We ran r2SCAN on Zn2Sc3InO8 (R-3m) (on the lattice of Zn2Al3InO8) and found that its mean distance to the nearest neighbour is 1.922 Å and its mean distance from the Sc site to its 6 nearest neighbours is 2.018 Å. We ran PET-OMAD-S (machine-learned potential) on Ti₅Ge (Cmmm, no. 65) and found that its formation energy is -0.3 eV/atom. When Ba₃Mg₂Cu₂P₄ (P3̄m1, no. 164) is calculated with GW (G₀W₀@r2SCAN), the theoretical band gap is 0.5 eV. When ordered SnPtS₂Te₀.₅Se₁.₅ (Cm, no. 8) is calculated with rev-vdW-DF2 (remark: doubtful: it includes the strain energy of another functional's geometry), the formation energy is -0.4 eV/atom. We ran PET-OMat-S (machine-learned potential) on Mg₃Y₃AuSi₂ (P6̄2m, no. 189) and found that its shear modulus (Hill average) is 49.39 GPa, its Young's modulus (Hill average) is 121.2 GPa, its elastic constant C11 is 132.9 GPa, its elastic constant C12 is 30.39 GPa, its elastic constant C13 is 55.48 GPa and its elastic constant C33 is 116.3 GPa. We ran PBEsol on Y2In2Se (R-3m) and found that its shear modulus (Hill average) is 35.83 GPa, its Young's modulus (Hill average) is 91.35 GPa, its elastic constant C11 is 136.3 GPa, its elastic constant C12 is 48.47 GPa, its elastic constant C13 is 48.94 GPa and its elastic constant C33 is 72.93 GPa. We ran optB86b-vdW on ordered MoSe₁.₂₅Te₀.₇₅ (P3m1, no. 156) and found that its theoretical band gap is 0.4 eV. We ran SevenNet-0 (machine-learned potential) on NbTi3Si2Ge2 (Pm) and found that its formation energy is -0.7 eV/atom.